orthorhombic disilicon dinitride oxide (Cmc21), ε_biax = +1.5% in the (001) plane by GLLB-SC => calculated minimum direct energy gap 7.883 eV
ZrSnPtS6 (P3m1), +2.25% shear strain between [1-100] and [0001] by HSE06+D3(BJ) => calculated minimum direct energy gap 1.830 eV, energy relative to the unstrained structure 0.566 meV per atom, shear component of the stress tensor 0.386 GPa